First-principles data

Calculations on gaseous Mn(OH)(Me-amd) (name: (N,N'-dimethylacetamidinato)(hydroxo)manganese) with ωB97X-D3(BJ) yield a Mn-O distance of 1.858 Å, a shortest Mn-N distance (center to ligand) of 2.097 Å, a longest Mn-N distance (center to ligand) of 2.112 Å, a N-Mn-N angle of 64 degrees, a smallest N-Mn-O angle of 142 degrees and a largest N-Mn-O angle of 154 degrees.